calcium nickel protactinium oxide (Ca2NiPaO6) (#12) / r²SCAN+U / absolute local spin moment on Ni including SOC: 1.03 μ_B
RbMnICl6 (#8) / r²SCAN+U+rVV10 / absolute local spin moment on Mn including SOC: 3.23 μ_B / total spin magnetization with SOC: 3.01 μB per formula unit
Na2YIrO6 (P21/c) / r2SCAN / absolute local spin moment on Ir including SOC: 0.59 μ_B
Tl3CmBr6 (#14) / r²SCAN+rVV10 / absolute local spin moment on curium including SOC: 6.57 μ_B / total spin magnetization with SOC: 6.84 μB per formula unit
Cs2UI5Cl (#107) / r²SCAN+U / absolute local spin moment on U including SOC: 1.80 μ_B
neptunium chloride (NpCl3) (#176) / r²SCAN+U / absolute local spin moment on Np including SOC: 3.66 μ_B / total spin magnetization with SOC: 3.88 μB per formula unit
BaCu(TeO3)2 (#15) / r2SCAN / absolute local spin moment on Cu including SOC: 0.65 μ_B
Pa2PuS3 (C2/m) / r2SCAN / absolute local spin moment on Pa including SOC: 0.51 μ_B / absolute local spin moment on Pu including SOC: 4.61 μ_B
K2Pu2Br7 (Cmmm) / r²SCAN+rVV10 / absolute local spin moment on Pu including SOC: 5.08 μ_B / total spin magnetization with SOC: 10.73 μB per formula unit
Rb2KPuF6 (C2/m) / r2SCAN / absolute local spin moment on Pu including SOC: 4.22 μ_B / total spin magnetization with SOC: 4.86 μB per formula unit
SnGeMoO6 (#102) / r2SCAN / absolute local spin moment on Mo including SOC: 1.06 μ_B
rubidium iridium fluoride (Rb4IrF10) (#87) / r2SCAN / absolute local spin moment on Ir including SOC: 0.26 μ_B / total spin magnetization with SOC: 0.99 μB per formula unit